formula & symmetry & theory & density of electronic states g(E) within roughly 0.2 eV on either side of the Fermi level [states/eV per atom] & average band velocity magnitude at EF [10⁵ m/s] & total energy per atom referenced to the wurtzite (B4) structure [meV atom⁻¹] \\
\hline
rock-salt gallium monoarsenide & Fm-3m & PBE+D3(BJ) & 0.549 & 9.551 & 242.3 \\